First-principles data

At the vdW-DF2 level, H2O2 adsorbate on the clean (111) surface of palladium (undissociated, 0.95 molecules/nm²) (remark: at best metastable, as a reacted form is lower in r2SCAN+rVV10) shows a shortest O(adsorbate)-Pd(surface) bond length of 2.44 Å.